Computed values

## ZrTi2 in P6/mmm, (10-12) surface
LDA results
work function: 3.90 eV

## YB in R-3m, no. 166, (01-18)-oriented surface
r²SCAN+D4 results
work function: 2.83 eV

## HoCoSi in P4/nmm, no. 129, (001)-oriented surface, no spin
r²SCAN results
work function: 3.01 eV

## Ba2SnSb3 in Pnma, no. 62, (101)-oriented surface
r²SCAN+rVV10 results
work function: 3.62 eV

## TaNiP in Pnma, (012) surface, no spin
r²SCAN results
work function: 4.34 eV

## Ni5Cu6 in C2/m, no. 12, (010)-oriented surface
r²SCAN results
work function: 4.68 eV

## V5CAs3 in P6_3/mcm, no. 193, (11-22)-oriented surface
r²SCAN results
work function: 4.35 eV

## VFe4Co in P4/mmm, no. 123, (210)-oriented surface
r²SCAN results
work function: 4.21 eV